Calculated properties

At the r2SCAN meta-GGA level, Sc2Fe3Ge (space group P63/mmc) shows an electric field gradient V<sub>zz</sub> at Ge of -4.54 ×10²¹ V/m², an asymmetry parameter η of the Ge EFG tensor of 0.00, an absolute value of eQV_zz/h at the germanium nucleus of 21.5 MHz and a highest-frequency Ge NQR line of 3.59 MHz.
According to r2SCAN meta-GGA, RaSr<sub>5</sub>O<sub>6</sub> (space group No. 12) has a m*<sub>h</sub> (∥ [10−1]) of 0.41 m₀ and a m*<sub>h</sub> (∥ [101]) of 16 m₀.
According to r2SCAN meta-GGA, Y<sub>4</sub>RuPd<sub>2</sub> (space group No. 166) has a Re(ε) at 633 nm of -2.6 and an ε″(633 nm) of 11.
According to r2SCAN meta-GGA, HfTiSi2O8 (space group I-4m2) has an elastic constant C<sub>11</sub> of 428 GPa, an elastic constant C<sub>12</sub> of 80.0 GPa, an elastic constant C<sub>13</sub> of 164 GPa, an elastic constant C<sub>33</sub> of 476 GPa, an elastic constant C<sub>44</sub> of 115 GPa and an elastic constant C<sub>66</sub> of 62.6 GPa.
At the r²SCAN+rVV10 shifted to the HSE06 gap level, Rb<sub>2</sub>SrCl<sub>6</sub> (space group No. 12) shows a refractive index in the long-wavelength limit of 1.71, an electronic part of the relative permittivity (ε<sub>el</sub>) of 2.93, a refractive index at 589 nm of 1.76, a long-wavelength Δn of 0.378, an optical anisotropy Δn (589 nm) of 0.456 and an Abbe's number of 20.
According to r²SCAN+rVV10, 237Np Mössbauer spectroscopy of K<sub>2</sub>CeNp<sub>2</sub>S<sub>6</sub> (space group No. 12) has a neptunium isomer shift referenced to NpAl<sub>2</sub> of 14 mm/s.
According to r2SCAN meta-GGA, Ag<sub>3</sub>Te<sub>2</sub> (space group No. 72) has an electric field gradient V<sub>zz</sub> at Te of -15.0 ×10²¹ V/m² and an asymmetry parameter η of the Te EFG tensor of 0.25.
According to r²SCAN+rVV10, C<sub>15</sub>H<sub>16</sub>Cl<sub>2</sub>N<sub>2</sub>Pd (space group No. 2) has a heat of formation of -0.12 eV/atom.
According to r2SCAN meta-GGA, Pd<sub>5</sub>CdAs (space group No. 123) has a heat of formation of -0.41 eV/atom.
At the r2SCAN meta-GGA level, Sc2AuGa (space group P4/mmm) shows an imaginary dielectric function ε<sub>2</sub> (interband only) at 0.5 eV of 31, an imaginary dielectric function ε<sub>2</sub> (interband only) at 0.75 eV of 27, an imaginary dielectric function ε<sub>2</sub> (interband only) at 1 eV of 26, an imaginary dielectric function ε<sub>2</sub> (interband only) at 1.25 eV of 31, an imaginary dielectric function ε<sub>2</sub> (interband only) at 1.5 eV of 26 and an imaginary dielectric function ε<sub>2</sub> (interband only) at 2 eV of 16.
At the r2SCAN meta-GGA level, Li<sub>2</sub>TiS<sub>3</sub> (space group No. 12) shows an elastic constant C<sub>44</sub> of 29.6 GPa, an elastic constant C<sub>55</sub> of 30.2 GPa, an elastic constant C<sub>66</sub> of 43.1 GPa, an elastic constant C<sub>15</sub> of 2.4 GPa, an elastic constant C<sub>25</sub> of 1.9 GPa and an elastic constant C<sub>35</sub> of 0.9 GPa.
According to r2SCAN meta-GGA, Sr2PdAl2 (space group C2/c) (remark: metallic, and in good metals electrons carry most of the heat) has a K/μ of 2.01, a longitudinal wave velocity of 4.12 km/s, a transverse elastic wave velocity v<sub>t</sub> of 2.26 km/s, a Debye velocity of 2.52 km/s, a T<sub>Debye</sub> of 249 K and a minimum lattice thermal conductivity of 0.53 W/m-K.
At the r²SCAN+U level, Li<sub>2</sub>FeCl<sub>4</sub> (space group No. 65) shows a net magnetic moment μ of 0.00 μ_B/atom.
According to r2SCAN meta-GGA, Zr<sub>5</sub>GaBi<sub>3</sub> (space group No. 193) has a ⟨V<sub>Bader</sub>⟩(Zr) of 17.3 Å3, a ⟨V<sub>Bader</sub>⟩(Ga) of 21.4 Å3 and a ⟨V<sub>Bader</sub>⟩(Bi) of 30.9 Å3.
At the HSE06 hybrid DFT level, Na<sub>4</sub>LiIO<sub>6</sub> (space group No. 12) shows a computed band gap E<sub>g</sub> of 4.14 eV.
At the r2SCAN meta-GGA level, Np2BrF6 (space group C2/m) shows an average electron effective mass of 4.20 m₀.
According to r²SCAN+rVV10, CaCl2-type CaBr<sub>2</sub> has an average electron effective mass of 0.83 m₀.
At the r2SCAN meta-GGA level, Sc<sub>5</sub>Ga<sub>3</sub> (space group No. 12) shows an average partial charge on scandium by Bader partitioning of 1.31 e and an average partial charge on gallium by Bader partitioning of -2.18 e.
At the r2SCAN meta-GGA level, Ta<sub>4</sub>CoAs (space group No. 124) shows a heat of formation of -0.31 eV/atom.
According to r2SCAN meta-GGA, Sc<sub>6</sub>Rh<sub>5</sub>In (space group No. 71) has a computed band gap E<sub>g</sub> of 0.00 eV.
According to r2SCAN meta-GGA, Hf<sub>3</sub>Ni<sub>6</sub>P<sub>5</sub> (space group No. 59) has a ⟨V<sub>Bader</sub>⟩(Hf) of 12.7 Å3, a ⟨V<sub>Bader</sub>⟩(Ni) of 11.0 Å3 and a ⟨V<sub>Bader</sub>⟩(P) of 15.5 Å3.
According to r2SCAN meta-GGA, Rb<sub>3</sub>Zn<sub>2</sub>F<sub>9</sub> (space group No. 167) has a computed full band gap of the gapped spin channel of 7.53 eV.
At the r2SCAN meta-GGA level, Cu<sub>2</sub>AgIn (space group No. 44) shows an elastic constant C<sub>44</sub> of 27.1 GPa, an elastic constant C<sub>55</sub> of 62.7 GPa and an elastic constant C<sub>66</sub> of 65.9 GPa.
According to r²SCAN+U shifted to the HSE06 gap, Na2V3O7 (space group P-3) has a n<sub>o</sub>(589 nm) of 1.94 and a n (E ∥ c, λ = 589 nm) of 1.86.